Relaxed structures from a DFT study of Al on Si's site at the Si core of the 90° Shockley partial in SiC (F-43m)

They can include metastable forms and reference structures, such as a clean host or a free molecule. Learned potentials proposed many of the starting structures, and made any amorphous part.

The defect in the dipole's cell (AlC288Si287, charge +2, net moment 1 μB), relaxed in r2SCAN:
576
Lattice="15.0888 -15.1411 0.0158 16.9147 15.1411 -0.0209 0 0 12.3218" pbc="T T T"
C 8.443 -7.887 0.013
Si 20.909 -7.249 0.004
C 15.643 -5.363 0.006
C 20.928 -5.379 0.008
Si 22.701 -4.781 0.024
Si 6.601 -4.718 0.005
Si 17.432 -4.735 0.004
C 22.753 -2.898 0.024
C 27.85 -2.913 0.004
C 12.177 -2.817 0.001
C 17.533 -2.846 0.002
Si 14.022 -2.2 0.003
C 7.827 -0.342 0.024
C 14.258 -0.311 0.003
Si 6.09 0.379 0.037
C 16.269 2.212 -0.001
C 27.273 2.157 0
C 11.067 2.36 0.007
Si 18.078 2.842 -0.005
Si 12.83 2.913 0.008
C 18.151 4.732 0
C 23.549 4.678 0.026
C 12.868 4.773 0.01
Si 25.352 5.324 0.001
Si 9.35 5.408 -0.002
Si 14.634 5.385 0.005
Si 19.95 5.35 0.003
C 19.966 7.25 -0.001
C 9.343 7.255 0.004
C 14.639 7.26 0.006
Si 11.109 7.864 0.023
Si 16.404 7.89 -0.001
Si 21.755 7.877 0.003
C 11.085 9.722 0.049
C 16.369 9.778 -0.007
C 21.732 9.782 -0.009
Si 12.831 10.361 0.004
Si 18.133 10.408 -0.012
Si 10.931 0.529 0.133
Si 23.544 2.752 0.063
Si 24.524 -2.321 0.169
C 25.059 -0.498 0.604
C 26.594 -0.492 1.312
Si 8.777 0.525 1.297
C 13.061 -12.935 1.538
Si 14.819 -12.294 1.541
C 14.744 -10.406 1.543
C 20.036 -10.364 1.532
Si 11.132 -9.807 1.548
Si 16.508 -9.768 1.543
C 11.13 -7.888 1.544
C 16.494 -7.884 1.544
C 21.777 -7.871 1.546
Si 12.929 -7.255 1.546
Si 18.263 -7.25 1.544
C 12.962 -5.351 1.547
C 18.292 -5.37 1.544
C 7.55 -5.307 1.543
Si 20.067 -4.751 1.547
Si 9.368 -4.682 1.518
Si 14.769 -4.73 1.547
C 20.147 -2.868 1.541
C 3.83 -2.82 1.547
C 9.411 -2.752 1.475
C 14.869 -2.835 1.548
Si 11.321 -2.168 1.534
Si 16.691 -2.206 1.54
C 22.168 -0.382 1.488
C 16.92 -0.318 1.526
Si 18.755 0.311 1.498
Si 30.182 0.313 1.498
Si 3.477 0.35 1.548
C 3.269 2.231 1.525
C 13.641 2.226 1.547
C 18.955 2.198 1.528
C 8.453 2.334 1.5
Si 26.271 2.724 1.548
Si 20.794 2.802 1.532
Si 4.986 2.916 1.515
Si 15.427 2.855 1.544
Si 10.209 2.965 1.547
C 15.495 4.739 1.544
C 20.845 4.706 1.541
C 26.246 4.663 1.535
C 10.222 4.805 1.548
Si 6.698 5.422 1.52
Si 17.277 5.369 1.541
C 22.667 7.246 1.545
C 17.292 7.259 1.54
Si 13.752 7.879 1.548
Si 19.072 7.886 1.538
C 13.718 9.754 1.547
C 19.044 9.785 1.531
Si 15.467 10.397 1.533
Si 20.822 10.42 1.53
C 15.379 12.284 1.517
Si 17.117 12.929 1.514
C 16.911 14.822 1.497
Si 23.548 -7.281 1.555
Si 7.545 -7.244 1.555
C 23.543 -5.438 1.562
Si 25.294 -4.831 1.626
Si 21.923 -2.271 1.554
Si 26.967 -2.327 1.552
Si 5.61 -2.159 1.555
C 5.322 -0.264 1.588
C 11.704 -0.295 1.594
Si 13.487 0.344 1.561
Si 22.654 5.321 1.565
Si 11.994 5.392 1.551
C 11.991 7.25 1.559
C 25.265 -2.99 1.715
C 24.385 2.106 1.654
Si 23.919 0.232 1.867
Si 8.597 -2.125 3.042
C 9.11 -0.284 2.973
C 29.289 -0.335 3
Si 21.337 0.268 3.018
Si 27.405 0.265 2.956
Si 7.582 2.972 3.035
Si 14.469 12.917 3.05
C 15.721 -12.926 3.08
Si 17.463 -12.279 3.083
C 12.054 -10.423 3.084
C 17.399 -10.4 3.083
Si 13.835 -9.782 3.083
Si 19.149 -9.753 3.081
C 8.443 -7.891 3.093
C 13.824 -7.886 3.084
C 19.134 -7.886 3.085
Si 15.608 -7.255 3.084
Si 20.895 -7.264 3.086
Si 10.237 -7.242 3.084
C 15.643 -5.365 3.085
C 20.903 -5.411 3.088
C 10.257 -5.312 3.076
Si 22.67 -4.84 3.094
Si 6.653 -4.655 3.087
Si 12.079 -4.71 3.089
Si 17.431 -4.736 3.085
C 22.675 -3.016 3.09
C 27.852 -2.9 3.099
C 12.156 -2.804 3.099
C 17.529 -2.848 3.082
C 6.65 -2.674 3.081
Si 2.868 -2.206 3.076
Si 14.018 -2.194 3.093
Si 19.322 -2.224 3.079
C 2.629 -0.31 3.066
C 14.272 -0.307 3.111
C 19.537 -0.336 3.057
Si 0.823 0.325 3.057
Si 16.096 0.326 3.085
Si 10.878 0.362 3.13
C 11.019 2.244 3.076
C 16.279 2.212 3.08
C 21.656 2.155 3.095
C 27.249 2.162 3.059
C 5.831 2.349 3.063
Si 18.086 2.841 3.074
Si 29.036 2.818 3.054
Si 12.797 2.866 3.087
C 12.848 4.741 3.089
C 18.158 4.734 3.078
C 23.546 4.677 3.126
C 7.58 4.814 3.055
Si 25.353 5.32 3.083
Si 9.345 5.414 3.082
Si 14.622 5.368 3.085
Si 19.957 5.354 3.081
C 14.631 7.247 3.086
C 9.34 7.261 3.087
C 19.977 7.261 3.077
Si 11.11 7.856 3.105
Si 16.398 7.883 3.08
Si 21.772 7.895 3.081
C 11.093 9.705 3.13
C 16.363 9.771 3.074
C 21.764 9.824 3.07
Si 12.83 10.362 3.093
Si 18.125 10.402 3.069
C 18.03 12.294 3.056
Si 5.993 0.508 3.165
Si 23.533 2.753 3.183
Si 24.356 -2.345 3.267
C 23.842 -0.512 3.731
Si 8.131 0.525 4.293
C 22.301 -0.501 4.404
C 26.738 -0.38 4.542
C 13.044 -12.939 4.616
Si 14.809 -12.298 4.619
C 14.738 -10.409 4.625
C 20.034 -10.363 4.63
Si 11.151 -9.786 4.626
Si 16.504 -9.771 4.624
C 11.142 -7.878 4.622
C 16.49 -7.887 4.626
C 21.778 -7.872 4.626
Si 12.935 -7.251 4.624
Si 18.259 -7.254 4.625
Si 23.548 -7.273 4.641
Si 7.544 -7.246 4.632
C 12.969 -5.351 4.624
C 18.286 -5.376 4.627
C 23.545 -5.423 4.647
C 7.55 -5.31 4.627
Si 20.06 -4.764 4.627
Si 9.364 -4.679 4.627
Si 14.773 -4.731 4.626
C 20.132 -2.892 4.623
C 3.812 -2.834 4.612
C 14.875 -2.839 4.628
C 9.4 -2.743 4.632
Si 21.905 -2.327 4.612
Si 26.962 -2.27 4.629
Si 5.58 -2.165 4.61
Si 16.692 -2.206 4.624
C 5.184 -0.289 4.64
C 16.92 -0.319 4.624
Si 3.418 0.343 4.614
Si 18.734 0.315 4.604
Si 30.153 0.31 4.561
C 3.26 2.23 4.61
C 13.635 2.224 4.628
C 18.943 2.203 4.618
C 8.438 2.328 4.564
Si 20.774 2.816 4.62
Si 26.342 2.803 4.633
Si 4.979 2.917 4.614
Si 10.2 2.918 4.609
Si 15.425 2.85 4.622
C 15.493 4.736 4.623
C 20.838 4.716 4.625
C 26.282 4.707 4.618
C 10.216 4.775 4.615
Si 22.647 5.333 4.646
Si 6.698 5.416 4.602
Si 11.987 5.38 4.631
Si 17.276 5.365 4.62
C 11.988 7.241 4.641
C 17.29 7.255 4.619
C 22.664 7.252 4.626
Si 13.75 7.871 4.627
Si 19.071 7.881 4.617
C 13.718 9.744 4.626
C 19.039 9.778 4.608
Si 15.464 10.396 4.612
Si 20.816 10.411 4.607
C 15.373 12.286 4.596
Si 17.11 12.928 4.592
C 16.893 14.823 4.569
Si 25.302 -4.821 4.684
C 25.28 -2.971 4.739
Si 11.294 -2.16 4.659
C 11.581 -0.272 4.71
Si 13.438 0.344 4.658
C 24.56 2.14 4.738
Si 24.99 0.259 4.951
C 7.797 -0.292 5.963
Si 21.51 0.259 6.048
Si 8.316 -2.154 6.099
C 19.624 -0.339 6.104
C 29.368 -0.339 6.119
Si 0.805 0.324 6.145
Si 27.57 0.263 6.077
Si 6.04 0.364 6.136
C 21.688 2.155 6.137
C 5.88 2.252 6.133
Si 29.046 2.829 6.15
Si 7.589 2.954 6.11
C 7.579 4.799 6.133
C 21.73 9.781 6.15
Si 18.127 10.403 6.148
C 18.033 12.296 6.136
Si 14.473 12.908 6.138
C 15.716 -12.927 6.162
Si 17.459 -12.278 6.161
C 12.057 -10.416 6.168
C 17.4 -10.397 6.166
Si 13.837 -9.778 6.167
Si 19.15 -9.742 6.164
C 8.444 -7.889 6.173
C 13.824 -7.883 6.167
C 19.141 -7.873 6.168
Si 15.608 -7.254 6.167
Si 10.241 -7.25 6.163
Si 20.908 -7.25 6.168
C 15.642 -5.363 6.168
C 20.928 -5.38 6.171
C 10.27 -5.334 6.154
Si 22.701 -4.782 6.185
Si 6.6 -4.716 6.163
Si 12.087 -4.72 6.166
Si 17.431 -4.734 6.167
C 22.753 -2.898 6.185
C 27.849 -2.914 6.166
C 6.524 -2.817 6.152
C 12.183 -2.823 6.172
C 17.532 -2.845 6.165
Si 2.874 -2.211 6.156
Si 14.025 -2.2 6.171
Si 19.333 -2.221 6.155
C 2.623 -0.316 6.159
C 14.27 -0.314 6.18
Si 16.082 0.324 6.161
C 16.271 2.211 6.164
C 27.273 2.156 6.162
C 11.068 2.348 6.16
Si 18.078 2.841 6.157
Si 23.544 2.752 6.224
Si 12.825 2.905 6.165
C 18.151 4.731 6.162
C 23.549 4.677 6.186
C 12.865 4.767 6.17
Si 19.949 5.349 6.164
Si 25.352 5.323 6.161
Si 9.346 5.401 6.152
Si 14.631 5.381 6.165
C 9.341 7.249 6.161
C 19.966 7.249 6.16
C 14.636 7.257 6.167
Si 11.107 7.86 6.182
Si 16.401 7.887 6.159
Si 21.755 7.876 6.163
C 11.083 9.72 6.209
C 16.364 9.774 6.153
Si 12.83 10.359 6.165
Si 24.524 -2.321 6.33
Si 10.896 0.507 6.289
C 25.059 -0.498 6.764
Si 8.769 0.523 7.309
C 26.594 -0.492 7.473
C 9.392 -2.739 7.621
C 22.168 -0.382 7.649
C 8.456 2.333 7.623
C 13.06 -12.936 7.702
Si 14.818 -12.294 7.704
C 14.743 -10.406 7.706
C 20.042 -10.378 7.697
Si 11.132 -9.808 7.71
Si 16.507 -9.768 7.706
C 11.13 -7.889 7.707
C 16.493 -7.885 7.706
C 21.779 -7.883 7.705
Si 12.929 -7.256 7.709
Si 18.263 -7.251 7.707
Si 23.548 -7.286 7.714
Si 7.544 -7.247 7.714
C 12.963 -5.352 7.711
C 18.292 -5.37 7.707
C 23.543 -5.442 7.722
C 7.548 -5.313 7.699
Si 20.067 -4.752 7.709
Si 9.362 -4.675 7.67
Si 14.77 -4.731 7.71
C 20.147 -2.869 7.703
C 3.82 -2.829 7.702
C 14.871 -2.837 7.714
Si 21.923 -2.271 7.715
Si 26.967 -2.327 7.713
Si 5.599 -2.195 7.703
Si 11.313 -2.163 7.695
Si 16.692 -2.206 7.704
C 5.31 -0.297 7.703
C 16.924 -0.319 7.692
Si 3.439 0.347 7.687
Si 13.469 0.336 7.73
Si 18.756 0.31 7.662
Si 30.178 0.313 7.665
C 3.275 2.228 7.685
C 13.634 2.222 7.709
C 18.955 2.197 7.691
Si 26.271 2.724 7.709
Si 20.793 2.801 7.694
Si 4.997 2.904 7.655
Si 15.421 2.852 7.705
Si 10.203 2.968 7.683
C 15.492 4.737 7.705
C 20.845 4.705 7.702
C 26.246 4.662 7.696
C 10.221 4.807 7.702
Si 22.653 5.32 7.725
Si 6.705 5.406 7.678
Si 11.993 5.392 7.708
Si 17.274 5.366 7.702
C 22.666 7.244 7.706
C 11.991 7.25 7.719
C 17.289 7.257 7.7
Si 13.751 7.878 7.708
Si 19.069 7.883 7.698
C 13.717 9.753 7.708
C 19.039 9.78 7.691
Si 15.465 10.396 7.694
Si 20.816 10.41 7.688
C 15.377 12.282 7.68
Si 17.114 12.927 7.676
C 16.904 14.821 7.669
Si 25.293 -4.833 7.787
C 11.691 -0.296 7.765
C 24.385 2.105 7.815
C 25.264 -2.992 7.876
Si 23.919 0.231 8.028
C 8.877 -0.268 9.019
Si 27.404 0.265 9.119
C 15.728 -12.926 9.243
Si 17.47 -12.278 9.243
C 12.054 -10.423 9.246
C 17.403 -10.402 9.245
Si 13.835 -9.782 9.245
Si 19.155 -9.761 9.243
C 13.824 -7.887 9.246
C 19.137 -7.893 9.246
Si 15.608 -7.256 9.246
Si 20.898 -7.271 9.246
Si 10.235 -7.238 9.244
C 15.644 -5.366 9.247
C 20.904 -5.416 9.249
C 10.252 -5.303 9.234
Si 6.646 -4.673 9.242
Si 12.076 -4.708 9.25
Si 17.431 -4.736 9.246
C 17.53 -2.849 9.244
C 6.632 -2.71 9.229
Si 2.875 -2.211 9.238
Si 19.323 -2.224 9.24
Si 8.54 -2.124 9.178
C 2.651 -0.31 9.235
C 19.54 -0.336 9.219
C 29.287 -0.336 9.165
Si 0.828 0.326 9.224
Si 16.093 0.325 9.248
Si 21.338 0.268 9.179
Si 10.801 0.387 9.241
Si 5.866 0.491 9.222
C 16.276 2.211 9.242
C 27.248 2.163 9.221
C 5.873 2.298 9.218
C 10.996 2.26 9.23
Si 18.084 2.839 9.235
Si 29.036 2.818 9.216
Si 7.63 2.934 9.197
Si 12.786 2.868 9.241
C 12.844 4.743 9.248
C 18.156 4.732 9.239
C 7.584 4.789 9.213
Si 25.352 5.32 9.244
Si 9.348 5.411 9.241
Si 14.621 5.368 9.244
Si 19.955 5.352 9.242
C 14.631 7.248 9.246
C 9.339 7.258 9.247
C 19.975 7.258 9.238
Si 16.398 7.883 9.24
Si 21.768 7.89 9.241
C 16.364 9.772 9.235
C 21.758 9.815 9.229
Si 18.127 10.402 9.229
C 18.035 12.296 9.218
Si 14.469 12.917 9.212
C 8.442 -7.891 9.253
Si 22.67 -4.842 9.255
C 22.675 -3.018 9.251
C 27.852 -2.9 9.26
C 12.149 -2.804 9.262
Si 14.013 -2.195 9.256
C 14.267 -0.308 9.275
C 21.656 2.154 9.256
Si 23.533 2.753 9.344
C 23.546 4.677 9.287
Si 11.111 7.856 9.265
C 11.093 9.704 9.291
Si 12.83 10.362 9.254
Si 24.356 -2.346 9.428
C 23.842 -0.513 9.892
C 22.302 -0.502 10.565
C 26.737 -0.38 10.704
Si 30.157 0.31 10.724
Al 8.436 0.497 10.722
C 16.902 14.823 10.733
C 13.047 -12.938 10.777
Si 14.813 -12.298 10.781
C 14.739 -10.409 10.785
C 20.047 -10.377 10.785
Si 11.15 -9.784 10.787
Si 16.505 -9.771 10.785
C 11.14 -7.875 10.782
C 16.491 -7.888 10.786
C 21.782 -7.879 10.786
Si 12.934 -7.25 10.785
Si 18.26 -7.255 10.784
Si 23.55 -7.275 10.803
Si 7.543 -7.247 10.793
C 12.967 -5.351 10.784
C 18.287 -5.378 10.787
C 23.546 -5.424 10.808
C 7.546 -5.313 10.787
Si 20.061 -4.765 10.786
Si 25.303 -4.821 10.846
Si 9.355 -4.671 10.783
Si 14.772 -4.731 10.786
C 20.133 -2.893 10.783
C 3.829 -2.825 10.774
C 14.875 -2.84 10.788
C 9.376 -2.722 10.785
Si 21.906 -2.328 10.773
Si 26.962 -2.27 10.79
Si 5.611 -2.192 10.767
Si 11.27 -2.164 10.811
Si 16.693 -2.206 10.784
C 5.339 -0.286 10.777
C 11.503 -0.262 10.843
C 16.922 -0.32 10.784
Si 18.735 0.314 10.765
Si 3.456 0.355 10.772
Si 13.422 0.355 10.803
C 3.282 2.232 10.768
C 13.623 2.229 10.785
C 18.943 2.203 10.778
C 8.457 2.392 10.762
Si 20.774 2.816 10.781
Si 26.341 2.804 10.794
Si 5.006 2.904 10.79
Si 15.421 2.852 10.78
Si 10.202 2.953 10.776
C 15.491 4.737 10.784
C 20.838 4.716 10.786
C 26.281 4.708 10.779
C 10.228 4.8 10.78
Si 22.647 5.332 10.807
Si 6.711 5.407 10.763
Si 11.994 5.392 10.792
Si 17.276 5.366 10.78
C 11.993 7.25 10.802
C 17.291 7.257 10.779
C 22.663 7.251 10.787
Si 13.753 7.876 10.788
Si 19.072 7.882 10.778
C 13.721 9.748 10.787
C 19.043 9.782 10.769
Si 15.467 10.399 10.774
Si 20.821 10.412 10.768
C 15.377 12.289 10.758
Si 17.116 12.93 10.755
C 25.28 -2.971 10.9
C 24.559 2.14 10.9
Si 24.989 0.259 11.112
Si 21.51 0.259 12.209
Si 27.57 0.264 12.237
C 15.724 -12.926 12.319
Si 17.467 -12.279 12.325
C 12.057 -10.415 12.328
C 17.404 -10.398 12.323
Si 13.837 -9.778 12.327
Si 19.154 -9.743 12.321
C 13.824 -7.883 12.327
C 19.142 -7.873 12.323
Si 15.608 -7.254 12.327
Si 10.239 -7.247 12.323
C 10.266 -5.328 12.312
Si 12.085 -4.718 12.323
C 6.529 -2.821 12.32
Si 2.891 -2.207 12.321
Si 8.325 -2.172 12.308
Si 19.334 -2.221 12.315
C 2.672 -0.31 12.315
C 19.625 -0.339 12.264
C 29.368 -0.339 12.278
Si 0.828 0.326 12.301
Si 16.081 0.326 12.314
C 21.688 2.156 12.298
C 5.894 2.259 12.315
Si 29.047 2.829 12.309
Si 7.602 2.97 12.291
C 7.582 4.812 12.312
C 18.045 12.302 12.298
Si 14.475 12.909 12.299
